Simulation summary

According to DFT (PBEsol), YSc2Ga3N6 (space group No. 8) (on the lattice of YSc2In3N6) (remark: doubtful: a control may not isolate what it is meant to, or may not be quite as described) has a theoretical minimum direct energy gap of 1.041 eV.